DFT results

| Crystal | Symmetry | System | Functional | Remark | Result |
|---|---|---|---|---|---|
| RhNiAl2 | P4/mmm, #123 | - | PW91 | - | density of states within about 0.2 eV of the Fermi level 0.418 states/eV per atom; mean Fermi velocity 4.807 10⁵ m/s |
| Sn3Si5 | R3m, #160 | on the lattice of Ge3Si5 | WC | - | density of states within about 0.2 eV of the Fermi level 0.105 states/eV per atom |
| IrRh2Sn | I4/mmm, #139 | +3.6% uniaxial strain along [001] | DFT (r2SCAN) | - | density of states within about 0.2 eV of the Fermi level 1.149 states/eV per atom; mean Fermi velocity 2.344 10⁵ m/s; energy relative to the unstrained cell 13.97 meV/atom; uniaxial stress, positive in tension 8.274 GPa |
| Sn2GePb5 | Pmm2 | - | DFT (LDA) | - | density of states within about 0.2 eV of the Fermi level 0.217 states/eV per atom |
| Hf2CSi | Pmmn, #59 | - | r2SCAN+SOC | - | density of states within about 0.2 eV of the Fermi level 0.218 states/eV per atom |
| CsRb | P4/mmm, #123 | -2.4% biaxial strain in the (001) plane | optB86b-vdW | doubtful: it relaxed to a cell whose proportions differ from the given one's by over 8% | density of states within about 0.2 eV of the Fermi level 0.993 states/eV per atom; mean Fermi velocity 4.521 10⁵ m/s; energy relative to the unstrained cell 1.016 meV/atom; mean in-plane stress, positive in tension -0.035 GPa |
| MnP-type nickel germanide | - | +2% uniaxial strain along [010] | DFT (LDA) | - | density of states within about 0.2 eV of the Fermi level 0.270 states/eV per atom; energy relative to the unstrained cell 2.041 meV/atom; uniaxial stress, positive in tension 2.119 GPa |
| B2 RuGa | Pm-3m, #221 | - | vdW-DF-C09 | - | density of states within about 0.2 eV of the Fermi level 0.950 states/eV per atom; mean Fermi velocity 4.596 10⁵ m/s |